According to vdW-DF3-opt1, rocksalt CdO has a density of states within about 0.2 eV of the Fermi level of 0.244 states/eV per atom and a mean Fermi velocity of 2.350 10⁵ m/s.

According to r²SCAN, V2CoGa (space group Ama2) has a density of states within about 0.2 eV of the Fermi level of 0.881 states/eV per atom.

At the GGA-PBEsol level, Co$_4$HfSc$_3$ (space group Pmmm, #47) (under biaxial strain of +1.5% in the (001) plane) shows a density of states within about 0.2 eV of the Fermi level of 0.515 states/eV per atom, a spin polarisation near the Fermi level of 33.33 %, a largest spin moment on one atom of 0.509 μB, an energy relative to the unstrained cell of 4.415 meV/atom and a mean in-plane stress, positive in tension of 3.412 GPa.

According to OFR2, CoFe$_3$Si$_4$ (space group R3, #146) (under biaxial strain of +3.6% in the (0001) plane) has a density of states within about 0.2 eV of the Fermi level of 0.551 states/eV per atom, a spin polarisation near the Fermi level of -60.11 % and a largest spin moment on one atom of 1.028 μB.